Crystal  Functional  Remark  Result
insertion reaction GeH<sub>4</sub> + GeH<sub>2</sub> → GeH<sub>3</sub>GeH<sub>3</sub> in the gas phase  r2SCAN-D4//ωB97X-D3(BJ)  the same calculation in ωB97M-V missed its lab check on activation energies; part of the path wasn't followed, so the barrier may be higher  enthalpy of the singlet transition state relative to the separated reactants at 298 K -58.2 kJ/mol
gas-phase conversion of TaI<sub>5</sub> to Ta(NH<sub>2</sub>NH)I<sub>4</sub> via protonolysis by N<sub>2</sub>H<sub>4</sub> with release of HI  PW6B95-D3(BJ)//ωB97X-D3(BJ)  the same calculation in ωB97M-V missed its lab check on activation energies  TS enthalpy at 298 K relative to separated reactants (singlet pathway, step 2 of 2) -44.8 kJ/mol